NaSH (P21/m)
functional: DFT (r2SCAN)
mean phonon frequency (Na): 135 cm-1
mean phonon frequency (H): 1132 cm-1
mean phonon frequency (S): 163 cm-1

trigonal MnRhTeO₆ (P3̄1c)
functional: r2SCAN+U
mean phonon frequency: 375 cm-1
Debye temperature of the mean phonon frequency: 720 K
widest phonon gap: 54 cm-1
zero point energy: 69.8 meV/atom
isochoric specific heat at 298 K: 0.440 J/(g K)

hexagonal InMo₃Te₃ (P6₃/m)
functional: r2SCAN+rVV10
mean phonon frequency (In): 39 cm-1
mean phonon frequency (Mo): 209 cm-1
mean phonon frequency (Te): 107 cm-1

cubic Fe₂CoGe (F4̄3m)
functional: DFT (r2SCAN)
mean phonon frequency (Fe): 224 cm-1
mean phonon frequency (Co): 203 cm-1
mean phonon frequency (Ge): 181 cm-1